{"formula": "Bi-substituted Si3Ge (P-4m2, 1.56% of Ge atoms replaced, dopant density 1.9×10²⁰ cm⁻³)", "case": "non-SOC calculation, ordered alloy host at its undoped r2SCAN lattice constants, periodic neutral impurity array", "xc": "TASK on r2SCAN geometries", "remark": "the same calculation in HSE06 missed its lab check", "calculated electron-induced band gap change in the pristine host (jellium model, equal carrier density) [eV]": -0.008}
{"formula": "amorphous In-Ga-O with In:Ga = 1:2", "case": "Ga atom (bonded to 4 O; to 5 O without the defect; 2.79 Å from the defect) at an O vacancy (charge 0; the missing O was bonded to 1 In and 2 Ga; nearest metals In at 1.7 Å, Ga at 1.8 Å, Ga at 2.8 Å, Ga at 3.1 Å and In at 3.3 Å)", "xc": "DFT-r2SCAN", "remark": "such values missed their lab check; a learned potential made the glass; includes a lasting rearrangement of the glass", "C_Q(⁷¹Ga) [MHz]": -32.1, "EFG asymmetry parameter η": 0.61}
{"formula": "amorphous indium gallium zinc oxide with an atomic ratio of In:Ga:Zn = 3:1:1", "case": "42 In atoms, defect-free, melt-quenched sample 5", "xc": "DFT-r2SCAN", "remark": "not checked against measurements; a learned potential made the glass", "σ of the initial-state In 1s CLS over atoms [eV]": 0.22, "initial-state min(EB) − ⟨EB⟩ for In 1s [eV]": -0.60, "ΔBE_max(In 1s) (initial-state approximation, referenced to the site average) [eV]": 0.40}
{"formula": "alpha-Al2O3", "sg": "R-3c", "case": "Ta on Al's site, net spin 1 μB at charge +1 and 2 μB at charge 0", "xc": "DD-r2SCAN", "trap level Et − Ev (0/+) [eV]": 6.47, "trap depth Ec − Et (0/+) [eV]": 3.68}
{"formula": "reaction AlH(NiPr2)(g) + e⁻ → AlH⁻(g) + NiPr2(g)", "xc": "CCSD(T)//ωB97X-D3(BJ)", "remark": "not checked against measurements", "reaction threshold energy from thermochemistry at 0 K [eV]": 2.22}
{"formula": "bare wurtzite ZnO(10-10)", "case": "Si atom (in Cl3Si; bonded to 3 Cl, and to Zn of the surface) of the adsorbed product of the step Si2Cl6 → SiCl3* + SiCl3* (SiCl3 = trichlorosilyl), coverage 0.75 per nm²", "xc": "HSE06 ΔSCF on r2SCAN+rVV10 geometries", "remark": "its lab check passed, but had no case like this; the product may have lower forms", "Si 2p3/2 BE (vs. E_vac of the adsorbate-free surface, one-point calibration to experiment) [eV]": 107.46}
{"formula": "W(100) without adsorbates", "case": "one impact of a neutral 25 eV He atom, normally incident, aimed 0.55 Å from a top-layer W atom and 1.49 Å from one 1.5 Å deep, substrate temperature 0 K, depths relative to the highest substrate atom, negative above it", "xc": "r2SCAN molecular dynamics", "remark": "one trajectory, not a mean", "shortest projectile–atom distance in the 0.4 fs snapshot [Å]": 3.52, "shortest projectile–atom distance in the 2.2 fs snapshot [Å]": 2.88, "shortest projectile–atom distance in the 4.1 fs snapshot [Å]": 2.24, "shortest projectile–atom distance in the 6 fs snapshot [Å]": 1.62, "shortest projectile–atom distance in the 8.5 fs snapshot [Å]": 1.04, "shortest projectile–atom distance in the 11.1 fs snapshot [Å]": 1.55}
{"formula": "clean Ni(111) single-crystal surface", "case": "ordered monolayer of the carboxylic acid C13H23F3O2 (R-COOH → RCOO* + ½ H2, R = 12,12,12-trifluorododecyl), packing density 3.21 molecules/nm², 1 per supercell", "xc": "optB88-vdW on rev-vdW-DF2 geometries", "remark": "not checked against measurements; noisy by about 0.05 eV", "substrate work function before coating [eV]": 5.38}
{"formula": "rearranged form of amorphous HfO2 with F, then modified (O replaced by 2 F: 3.3 per nm²)", "case": "recoil ejection of HfF from the surface, kick along the outward normal to the group HfF as a whole, which has 6 Hf-F bonds to the surface and whose Hf lies 1.82 Å below the highest atom, 1.19 nm² cell at 0 K", "xc": "RPBE on r2SCAN geometries", "remark": "not checked against measurements; a learned potential made the glass", "rigid separation energy of neutral HfF from the surface (no atoms relaxed) [eV]": 19.49}
{"formula": "RhSi", "sg": "Pnma", "case": "dissolved Pd, rich limits set by the pure elements or spontaneous vacancies, ignoring other compounds", "xc": "optB86b-vdW on r2SCAN geometries", "remark": "not checked against measurements", "equilibrium Ea for interstitial diffusion from the ground-state site, Rh-rich [eV]": 2.91, "equilibrium Ea for interstitial diffusion from the ground-state site, Si-rich [eV]": 4.47}
{"formula": "cubic AsGa", "case": "Sn-vacancy pair (Sn_Ga–V_As), M_tot = 0 μ_B at q = +2, M_tot = 1 μ_B at q = +1", "xc": "DFT-r2SCAN", "remark": "one charge is never the lowest (negative U); such energies were too low in their lab check", "Eem^vert (e⁻ capture, initial q = +2) [eV]": 0.06, "vertical photoionization energy for electron emission from charge state +1 [eV]": 0.84, "vertical emission energy for radiative capture of a hole by the defect in charge state +1 [eV]": 0.12, "vertical optical ionization energy, hole to the valence band, initial charge state +2 [eV]": 0.90}
{"formula": "clean silicon (001) surface with a 2×1 reconstruction", "case": "reaction PH2C(CH3)3(g) → PHC(CH3)3* + H* (dissociative adsorption) at neighbouring atoms of two dimers in one row (bare Si and bare Si), periodic surface cell, 2.36 nm²", "xc": "HSE06-D3(BJ)//r2SCAN+rVV10", "remark": "r2SCAN+rVV10 missed its lab check on barriers; the path was followed in a higher electronic state", "ΔE‡ (from the adsorbed state) [eV]": 0.80}